DFT results

[r²SCAN+U shifted to the HSE06 gap] vanadium(IV) oxide(M2) (C2/m): refractive index at 589 nm for light polarized along b = 2.93, index of refraction at 589 nm along a principal axis tilted 33° from a = 3.10, refractive index (589 nm, 33° from c) = 3.27; vs measured: VO2 (P21/c): refractive index 2.59
[r²SCAN+U+rVV10 shifted to the HSE06 gap] NiCo3O8 (R-3m): ordinary refractive index at 589 nm = 3.63, index of refraction for c-polarized light (589 nm) = 2.71
[r²SCAN+rVV10 shifted to the HSE06 gap] C4H3N3O4Zn (Pca21): refractive index n_a at 589 nm = 2.02, refractive index at 589 nm for light polarized along b = 1.76, index of refraction for c-polarized light (589 nm) = 1.86
[r²SCAN+rVV10 shifted to the HSE06 gap] Na3AlSb2 (Ibam): refractive index n_a at 589 nm = 3.98, refractive index at 589 nm for light polarized along b = 3.60, index of refraction for c-polarized light (589 nm) = 4.04
[r²SCAN shifted to the HSE06 gap] NaMg2V3O10 (P-1): refractive index (589 nm, 35° from c) = 1.94, index of refraction at 589 nm along a principal axis tilted 25° from a = 2.03, n(589 nm) at 23° from the b axis = 2.07
[r²SCAN+rVV10 shifted to the HSE06 gap] C6H28As4N2O20Zn4 (P-1): refractive index (589 nm, 11° from c) = 1.65, n(589 nm) at 34° from the b axis = 1.66, index of refraction at 589 nm along a principal axis tilted 18° from a = 1.69
[r²SCAN+rVV10 shifted to the HSE06 gap] C8H16 (P2_1/c): refractive index n for 589 nm light polarised normal to (001) = 1.60, refractive index n_a at 589 nm = 1.61, refractive index at 589 nm for light polarized along b = 1.62
[r²SCAN shifted to the HSE06 gap] Ca5Sn2P6 (Pbam): refractive index n_a at 589 nm = 3.54, refractive index at 589 nm for light polarized along b = 3.75, index of refraction for c-polarized light (589 nm) = 3.52